Calculated properties

ωB97M-V//ωB97X-D3(BJ) predicts that gaseous Re(NH2) (name: amidorhenium) (remark: not checked against measurements; includes a large, rough spin-orbit shift; a structure keeps a stray imaginary mode) has an anion VDE of 0.67 eV.
CCSD(T)//ωB97X-D3(BJ) gives the gas-phase ion-pair dissociation e⁻ + RhBr₂ → RhBr⁺ + Br⁻ + e⁻ (remark: not checked against measurements) a minimum energy thermochemically required for the reaction at 0 K of 8.03 eV.
r²SCAN gives an H atom (neighbours Ga at 1.67 Å (which has 4 O), Ga at 1.97 Å (4 O); nearest O at 2.48 and 2.58 Å) at interstitial H (charge -1; as H on metal; nearest metals Ga at 1.7 Å, Ga at 2.0 Å, Zn at 2.9 Å, Ga at 2.9 Å and Ga at 3.4 Å) in amorphous InGaZnO4 of low density (5.53 g/cm³) (remark: such values missed their lab check, which had only other elements; a learned potential made the glass; usually not the lowest form at this charge; includes a lasting rearrangement of the glass) a ²H C_Q of 0.068 MHz and a quadrupolar asymmetry parameter ηQ of 0.02.
PBEsol predicts that fcc Cu Σ9 (221)[11̄0] symmetrical tilt grain boundary with Bi impurity (one solute atom per 0.77 nm²) (remark: only its sign in r2SCAN was checked against measurements) has a change in Griffith work of interfacial separation per solute atom (Rice-Wang, negative if embrittling), solute at the energetically preferred site on either fracture surface of -2.27 eV.
PBE0-D3(BJ)//ωB97X-D3(BJ) predicts that gaseous TaO(OH)3 (name: trihydroxooxotantalum) (remark: not checked against measurements) has a vertical IE of 11.41 eV and an adiabatic IP of 9.96 eV.
BEEF-vdW on rescaled rev-vdW-DF2 geometries gives hydrogen interstitial in the subsurface region of W(110) (1.8 H atoms/nm², most stable site 2.15 to 4.3 Å deep) (remark: the same calculation in rev-vdW-DF2 missed its lab check on pure metals) an absorption energy of H relative to ½ H₂(g) (negative = exothermic) of 1.12 eV and a relative energy (on-surface hydrogen taken as zero) of 1.71 eV.
transition-state theory on r2SCAN+rVV10 gives the reaction O-H* + InMe3 → O-InMe2* + CH4 (InMe3 = trimethylindium) on amorphous SiO₂ with 4.1 OH/nm² (1.45 nm² cell, gas at 10 Pa) (remark: this method missed its lab check on sticking probabilities; one patch of a glass that a learned potential made; the slab has a lower form) a log10 of the net rate per site in s⁻¹ at 150 °C, for this reaction in the absence of competing ones of 4.3, a log10 of the net rate per site in s⁻¹ at 250 °C, for this reaction in the absence of competing ones of 4.2, a log10 of the net rate per site in s⁻¹ at 350 °C, for this reaction in the absence of competing ones of 3.8 and a log10 of the net rate per site in s⁻¹ at 450 °C, for this reaction in the absence of competing ones of 3.3.
r2SCAN+rVV10 gives an N atom (in C8H25MoN4; bonded to 2 C and Mo; N-C 1.45 Å, N-Mo 1.97 Å; one of 2 alike) of reacted Mo(NMe2)4 (turned into C8H25MoN4 (with H from the slab, on Ru)) on H/Ru(0001) (1 ML, fcc hollow) (coverage 0.99 per nm²) (remark: other products may be lower) a height above the topmost non-hydrogen atom of the adsorbate-free surface of 4.0 Å.
r2SCAN + harmonic transition-state theory predicts that Fᵢ migration in cubic ruthenium aluminide (Pm3̄m) (remark: not checked against measurements; rough, as the barrier is comparable to kT; most of the impurity would be trapped at vacancies, so a measured diffusivity would be lower) has a log10 of the diffusion coefficient in m²/s at 100 °C of -8.5, a log10 of the diffusion coefficient in m²/s at 400 °C of -8.0, a log10 of the diffusion coefficient in m²/s at 800 °C of -7.7, a diffusion Ea (local Arrhenius slope, 400 °C) of 0.09 eV and a base-10 logarithm of the Arrhenius prefactor for diffusion in m²/s at 400 °C of -7.3.
r2SCAN with semicore states predicts that a Zn atom (bonded to 4 O at 1.92 to 2.08 Å) (the lower in coupling of 2 such) in amorphous InGaZnO_x (In/Ga/Zn molar ratio 5/1/6) (defect-free, quenched sample 3) (remark: such values missed their lab check; a learned potential made the glass) has a ⁶⁷Zn C_Q of 17.1 MHz.
HSE06+D3(BJ) gives a vacant S site near the amorphous Al₂O₃/monolayer MoS₂ interface (1.5 Å into the monolayer MoS2 from interface 1, total charge +1, reaction: H in the S vacancy → the vacancy + H on a nearby anion) (remark: one path at one site in one model; an end point may not be fully relaxed; not checked against measurements) an energy barrier from the initial state to the transition state of 1.81 eV.
optB88-vdW//rev-vdW-DF2 predicts that Ir(PF₃)₃(ads) → Ir(PF₃)₂(ads) + PF₃(ads) on IrSi(011) with Si termination, axes b < a < c (remark: this method puts whole depositions too far uphill) has an energy of reaction with all species adsorbed separately of -0.54 eV.
RPBE on rescaled PBEsol geometries predicts that the scandium trialuminide(132) surface (L12 structure, unreconstructed, vicinal to (111), second lowest-energy edge termination in PBEsol at midway chemical potentials, whose least coordinated atom is Al with 6 neighbours, with 0.33 fewer Sc atoms per period than the crystal and its terraces would have) (remark: not checked against measurements) has a work function of 4.25 eV.
RPBE gives N interstitial segregant at the (112)[11̄0] symmetrical tilt grain boundary in CuAl₂ (θ phase) (one solute atom per 0.83 nm²) (remark: not checked against measurements; the fracture surfaces are metastable) a change in Griffith work of interfacial separation per solute atom (Rice-Wang, negative if embrittling), solute at the energetically preferred site on either fracture surface of -0.13 eV.
B3LYP-D4/C-PCM predicts that the first intermediate in the aqueous cleavage of the Ge-N bond of Ge(OH)3-NHGe(OH)3 (a cluster model of the oxidised surface of a nitride of Ge) by HF2⁻ (3 further explicit waters, etchant at 1 mol/L, associative path; at this point: adduct) has an internuclear distance of the scissile Ge–N bond to the leaving group of 1.830 Å, a length of the new Ge-F bond of 1.921 Å and an angle between the newly formed bond and the leaving-group bond of 91 °.
ωB97M-V//ωB97X-D3(BJ) gives the unimolecular decomposition of the free BH₂F cation to H + BHF⁺ (remark: not checked against measurements) a dissociation energy D_0 of 0.48 eV.